First-principles data

compound  space group  system  functional  remark  result  measured
monoclinic HfO2  -  defect pair of a Hf monovacancy and an interstitial H atom (V_Hf–H_i), in the q = -1 charge state  r2SCAN  -  Bader charge of Hf (one atom 3.7 Å from the defect's centre) 2.61 e; Bader charge of Hf (one atom 3.9 Å from the defect's centre) 2.66 e  -
Si  -  substitutional Se (Se_Si), net spin moment: 1 μB for charge +1, 0 μB for charge 0  HISS  this method missed its lab check  transition level above valence band (+1/0) 1.19 eV; transition level below conduction band (+1/0) 0.23 eV  Si (Fd-3m): defect level below the conduction band 300 meV (for Se, donor, thermal ionisation energy), defect level below the conduction band 306.63 meV (for Se, neutral substitutional donor, ground state 1s(A1), photothermal ionisation spectroscopy)
gaseous SeS⁺  -  doublet, cation of: selenium monosulfide  ωB97X-D3(BJ)  -  Hirshfeld charge on the Se atom 0.60 e; Hirshfeld charge on the S atom 0.40 e; Hirshfeld spin population on the Se atom 0.54; Hirshfeld spin population on the S atom 0.46  -
HfSiO4  I41/amd  Al on Si's site next to interstitial H, charge 0, C1 symmetry, local vibrational mode: the 2nd highest of 4, a bend or wag of H across its bond to O  RPBE at r2SCAN's lattice  may lie within the host's longitudinal optical band  harmonic wavenumber 1145 cm-1  -